First-principles data

HSE03 predicts that tetragonal Mn2Fe2Co2SnSi (No. 115) has a D(E) averaged from about 0.4 eV below to about 0.4 eV above E_F of 0.529 states/eV per atom, a spin polarization near E_F of -50.19 % and a maximum local spin moment of 3.496 Bohr magnetons.
DFT (PBEsol) gives MgCuAgI4 (I-4) an ε_∞ (isotropic average) of 4.858 and a polarization-averaged long-wavelength refractive index of 2.204.
MACE-MPA-0 (machine-learned potential) predicts that a neutral Cd monovacancy (site 2 of 3) in trigonal Cd3Hg3SeTe5 (No. 156) (36-atom supercell, referenced to the pure elements) has a formation energy of 1.86 eV.
r2SCAN meta-GGA gives monoclinic Al4PAsBiSb (No. 6) a lattice constant a of 7.234 Å, a unit cell dimension b of 4.181 Å, a c-axis lattice parameter of 13.93 Å, a density ρ of 4.357 g cm⁻³, an average nearest-neighbor distance of 2.494 Å and a β (conventional cell) of 100.0 deg.